Task: estimate the DD-r²SCAN result for a lithium dopant on a beryllium site adjacent to a vacancy on the beryllium sublattice in bromellite (beryllium oxide) (in its lowest form at each charge) (remark: not checked against measurements).
Answer: lowest principal elastic dipole moment at charge 0 (positive sign: defect expands the lattice) 10.1 eV, P$_{2}$ (q = 0), elastic dipole tensor eigenvalue with P$_{1}$ ≤ P$_{2}$ ≤ P$_{3}$ (positive for expansion) 12.3 eV and largest principal value of the elastic dipole tensor in charge state 0 (positive for lattice expansion) 12.8 eV

Q: What does transition-state theory on RPBE//r²SCAN+rVV10 give for the reaction O-SiHMe2* + NH3 → O-SiMe2(NH2)* + H2 (co-reactant's ligand exchange; following O-H* + SiH2Me2 → O-SiHMe2* + H2; the grafted Si is bonded to one O of the surface) on α-cristobalite SiO$_{2}$(101) with a single-silanol surface concentration of 4.9 × 10¹⁴ cm⁻² (1.63 nm² cell) (remark: r2SCAN+rVV10 missed its lab check on barriers)?
A: The log10 of the first-order rate constant in s⁻¹ for barrier crossing from the adsorbed state at 300 °C is -2.2 and the log10 of the first-order rate constant in s⁻¹ for barrier crossing from the adsorbed state at 400 °C is -0.3.

Task: estimate the r²SCAN-D4//ωB97X-D3(BJ) result for the product complex of the gas-phase ligand exchange Ga(CH3)F2 + Al(CH3)3 → Ga(CH3)2F + Al(CH3)2F (singlet) (remark: not checked against measurements).
Answer: relative enthalpy ΔH at 298 K (isolated reactants taken as zero) -284.0 kJ/mol

Q: What does transition-state theory with Eckart tunneling on ωB97M-V//ωB97X-D3(BJ) give for the gas-phase ligand exchange NiCp(NO) + AlCl3 → NiCl(NO) + AlCpCl2 (remark: not checked against measurements; in ωB97M-V at 300 °C it's limited by the products' separation, so only an upper bound; spin-contaminated; one step's saddle wasn't found in DFT; overstated, as the saddle lies below the reactants)?
A: The common logarithm of the limiting high-pressure reaction probability per collision at 100 °C is -10.8, the common logarithm of the limiting high-pressure reaction probability per collision at 200 °C is -8.3, the common logarithm of the limiting high-pressure reaction probability per collision at 300 °C is -6.6 and the common logarithm of the limiting high-pressure reaction probability per collision at 400 °C is -5.5.

Task: estimate the ωB97M-V/SMD//B3LYP-D4 result for the first transition state in the aqueous cleavage of the Si-O bond of SiH(CH3)2-OSiH3 (a cluster model of a silylated oxide or low-k film) by OH⁻ (3 further explicit waters, etchant at 1 mol/L, associative path; at this point: Si-O forms).
Answer: Si–O(leaving group) Wiberg bond index 0.62, charge of the central Si in Knizia's intrinsic atomic orbital scheme 1.38 e, IAO atomic charge on the departing O atom -1.03 e and Wiberg index of the developing Si···O bond 0.14

Task: estimate the rev-vdW-DF2 result for solid Fe(C5Me5)(C11H11) (C11H11 has SMILES Cc1ccc(C)[c-]2cccc12) (molecular crystal, space group P21/c, 4 formula units per primitive cell) (remark: this method missed its lab check on differences between like compounds; this functional's sublimation energies depend on the pseudopotentials).
Answer: static-lattice sublimation energy 122.1 kJ/mol, subl. enthalpy (298 K, ΔE$_{static}$ − 2RT approximation) 117.1 kJ/mol, E(unrelaxed isolated molecule) − E(crystal per molecule) 125.2 kJ/mol and monomer relaxation energy E(optimized) − E(crystal geometry) -3.1 kJ/mol

Q: What does HSE06 ΔSCF on r²SCAN+rVV10 geometries give for a C atom (bonded to O and 2 C, and to O of the surface) of intact adsorbed acetylacetone (enol) on bare bixbyite In2O3(111) (coverage 0.56 per nm²) (remark: at best metastable, as a reacted form is lower)?
A: The C 1s binding energy (referenced to the vacuum level of the adsorbate-free surface, calibrated to one measured line) is 292.96 eV.

Task: estimate the HSE06 result for interstitial carbon close to the interface of nitridated SiO$_{2}$ on the polar faces of 4H-SiC (0.6 Å into the amorphous SiO2 from interface 2, the C face, (000-1), of 4H-SiC against nitrided SiO2, bonded to 1 N + 1 O + 1 Si at charge +2, bonded to 1 N + 1 O + 2 Si at charge -2) (remark: one site in one model; one charge is only metastable; includes a wider rearrangement of the stack; this method missed its lab check).
Answer: (-1/-2) charge transition level above the a-SiO$_{2}$ VBM 5.86 eV and thermodynamic transition level (-1/-2), energy below the conduction band minimum of amorphous SiO$_{2}$ 1.62 eV

Q: What does binary-encounter-Bethe (BEB) theory on G0W0 levels//ωB97X-D3(BJ) give for gaseous Sc(MeCp)2 (name: bis(methylcyclopentadienyl)scandium) (remark: not checked against measurements)?
A: The peak value of the total electron ionisation cross-section Q$_{ion}$ is 35.6 Å² and the electron kinetic energy at the ionisation cross-section peak (E$_{peak}$) is 70 eV.

Task: estimate the rev-vdW-DF2 result for bond scission in HCOOH* to give HCO* and OH* on Ru(0001) with a pre-existing CH$_{2}$CHCH$_{2}$ adlayer of density 2.9 nm⁻² (1.02 nm² cell) (remark: this method missed its lab check on clean surfaces' barriers).
Answer: barrier height from the adsorbed reactant to the transition state 0.18 eV and ΔΔE_TS (covered − clean, each vs. gas phase) -0.03 eV

Task: estimate the r²SCAN+rVV10 result for one N2 molecule in amorphous SiOₓ with x = 1.5 (modelled as Si44O66) (at one cell's bottleneck, in a ring of 6 Si and 6 O atoms, centred 1.96 Å from the nearest atom of the undisturbed glass, closest contact N to O 2.44 Å) (remark: not checked against measurements; the glass is a bond-switching model).
Answer: E$_{a}$ for permeation (highest transition state on the easiest route through the glass vs. the free gas) 1.63 eV, activation energy for diffusion, from the most stable site to the top of the easiest path through the glass 1.96 eV and zero-point vibrational energy correction to the permeation barrier height 0.06 eV

Q: What does rev-vdW-DF2//r²SCAN+rVV10 give for the reaction Zr* + F* + CF3COOH(g) → Zr(CF3COO)* + HF(g) at a top Zr atom (originally bonded to 6 F; already out on the surface, 6.4 Å from its lattice site) on m-ZrO$_{2}$(-111) fluorinated to 18.0 F per nm² (in a rebuilt form of the surface, 1.33 nm² cell) (remark: not checked against measurements; a state may be metastable; the surface has many rebuilt forms, and lower ones may exist; the surface is metastable, as it has a lower form)?
A: The ligand uptake energy (negative = exothermic) is -0.14 eV.

Q: What does r²SCAN with semicore states give for an O atom (bonded to 1 In and 3 Zn at 1.94 to 2.22 Å) in amorphous In-Ga-Zn oxide (In:Ga:Zn = 5:1:6) (defect-free, quenched sample 5) (remark: such values missed their lab check; a learned potential made the glass)?
A: The electric quadrupole coupling constant C_Q of the O-17 nucleus is 1.32 MHz.

Q: What does RPBE ΔSCF on r²SCAN+rVV10 geometries give for a Cl atom (bonded to Al, and to Ni of the surface) of intact adsorbed AlMeCl2 on clean (010)-oriented NiSi surface (Pnma convention, b shorter than a and c) (coverage 0.89 per nm²) (remark: not checked against measurements; the thin slab distorts; the surface is metastable, as it has a lower form; at best metastable, as a reacted form is lower)?
A: The core-level Cl 2p3/2 binding-energy shift (relative to Cl bonded to Al in gaseous AlMeCl2, after adding the adsorbate-free surface's work function) is -2.31 eV.

Q: What does PBE0-D3(BJ)//ωB97X-D3(BJ) give for the gas-phase dissociation Co(CO)2(NO)(SMe2) → Co(CO)(NO)(SMe2) + CO (remark: not checked against measurements)?
A: The bond dissociation energy at 0 K is 1.35 eV.

Q: What does RPBE on rescaled r²SCAN geometries give for an isolated [100] wire in vacuum, 0.74 nm in diameter, of cubic TaN (tantalum nitride) [Fm-3m] (18 atoms per repeat, as Ta9N9) (remark: this method missed its lab check on elements' work functions)?
A: The work function is 3.42 eV.

Task: estimate the transition-state theory on HSE06-D3(BJ)//r²SCAN+rVV10 with a ωB97M-V cluster correction result for the reaction N-H* + In(NMe2)3 → N-In(NMe2)2* + HNMe2 (first ligand exchange) on β-Si$_{3}$N$_{4}$(0001) with respective NH$_{2}$ and NH surface densities of 6.0 and 6.0 nm⁻² (1.50 nm² cell) (remark: r2SCAN+rVV10 missed its lab check on barriers).
Answer: log10 of the first-order rate constant in s⁻¹ for barrier crossing from the adsorbed state at 100 °C 5.3, log10 of the first-order rate constant in s⁻¹ for barrier crossing from the adsorbed state at 200 °C 6.9, log10 of the first-order rate constant in s⁻¹ for barrier crossing from the adsorbed state at 300 °C 8.0 and log10 of the first-order rate constant in s⁻¹ for barrier crossing from the adsorbed state at 400 °C 8.7

Q: What does RPBE on rescaled r²SCAN geometries give for Cl trapped at a vacancy of B in HfB2 [P6/mmm] (Cl next to 1 B, including the vacancy's formation, Cl taken from HCl with release of H2, removed B referred to the pure element) (remark: not checked against measurements)?
A: The heat of solution without zero-point correction is 9.95 eV and the energy of solution corrected for zero-point vibrations using r2SCAN frequencies is 9.97 eV.

Task: estimate the r²SCAN result for a boron dopant on an aluminum site adjacent to a zirconium dopant on an aluminum site in 2H-aluminum nitride (charge +1, C1 symmetry, local vibrational mode: the 2nd highest of 3 found about its light atoms, mostly of atoms other than the defect's B, in a phonon gap) (remark: its lab check passed, but had no case like this; the structure may be metastable in r2SCAN; the defect has a further local mode, which wasn't calculated).
Answer: ω$_{harm}$ 602 cm⁻¹ and harmonic vibrational frequency with the defect's ¹¹B replaced by ¹⁰B 603 cm⁻¹

Task: estimate the RPBE on rescaled rev-vdW-DF2 geometries result for Al-terminated NiAl(100) with subsurface interstitial N (the most weakly bound atom of an adsorbed layer of 10.6 N atoms/nm² (7 per cell), with the others left on the surface, most stable site 2.15 to 4.3 Å deep) (remark: the same calculation in rev-vdW-DF2 missed its lab check on pure metals).
Answer: relative energy vs. surface N 3.06 eV

Q: What does rev-vdW-DF2 give for TiF4 adsorbed on Si-terminated C54-TiSi2(111) precovered with 13.2 F per nm² (1.36 nm² cell) (remark: this method missed its lab check on clean surfaces; the surface itself rearranges; the layer rearranges into a lower form than its reference; an adsorbed state may be short-lived; the layer has a lower arrangement that the search missed; the search may have missed a lower arrangement of the layer; may include a further rebuilding of the surface; the layer is metastable)?
A: The adsorption energy, with more negative values meaning stronger binding is -0.31 eV and the E$_{ads}$ − E$_{ads}$(clean surface), positive if weaker is -0.09 eV.

Q: What does r²SCAN give for an O atom (bonded to 2 In and 2 Zn; 2.53 Å from the defect) at interstitial H (charge +1; as a hydroxyl; nearest metals Zn at 2.3 Å, In at 2.5 Å, In at 2.6 Å, In at 2.8 Å and In at 2.9 Å) in amorphous In-Zn oxide (In:Zn = 1:2) (remark: not checked against measurements; a learned potential made the glass; without the cell's charged background, about 0.2 eV higher per unit of positive charge; with the core hole its sign may differ)?
A: The O 1s binding energy shift in the initial-state approximation, relative to the O mean in the pristine film is 0.10 eV and the defect-induced initial-state shift in the O 1s binding energy of the same atom is 0.15 eV.

Q: What does B2GP-PLYP-D3(BJ)//ωB97X-D3(BJ) give for the gas-phase dissociative ionization e⁻ + SeH(OSiMe3) → SeH⁺ + OSiMe3 + 2 e⁻ (remark: not checked against measurements)?
A: The thermodynamic threshold energy at 0 K is 12.43 eV.

Task: estimate the r²SCAN ΔSCF on r²SCAN+rVV10 geometries result for an O atom (bonded to H and C, and to Al of the surface; donating an H bond to O) of intact adsorbed MeOH on Al$_{2}$O$_{3}$(1-102) (α phase, clean surface) (coverage 0.82 per nm²) (remark: not checked against measurements).
Answer: O 1s core-level shift relative to O bonded to H and C in gas-phase methanol -0.41 eV, initial-state part of the O 1s shift (relative to O bonded to H and C in gaseous MeOH) 1.36 eV and final-state (screening) part of the O 1s shift (relative to O bonded to H and C in gaseous MeOH) -1.77 eV